Simulation summary

| compound | space group | case | functional | remark | result |
|---|---|---|---|---|---|
| cristobalite-like GeSe2 | I-42d | Pt on Ge's site | r²SCAN+rVV10 | this charge state isn't settled | shortest Pt–Se bond length, q = 0 2.39 Å; Pt off-site displacement, q = 0 0.34 Å |
| rhombohedral Bi$_{2}$Se$_{3}$ | R$\bar{3}$m, #166 | interstitial Pt atom | r²SCAN+rVV10 | - | shortest Pt–Se bond length, q = +4 2.56 Å; shortest Pt–Se bond length, q = +3 2.56 Å; shortest Pt–Se bond length, q = 0 2.39 Å |
| MgZn$_{7}$Se$_{8}$ | F$\bar{4}$3m, #216 | Pt-for-Zn substitution, ordered alloy, Wyckoff position 4b, coordinated by 4 Se at an average distance of 2.47 Å | DD-RSH-CAM | - | shortest Pt–Se bond length, q = +1 2.47 Å; Pt off-site displacement, q = +1 0.03 Å; shortest Pt–Se bond length, q = 0 2.50 Å; Pt off-site displacement, q = 0 0.18 Å; shortest Pt–Se bond length, q = -1 2.49 Å; Pt off-site displacement, q = -1 0.13 Å |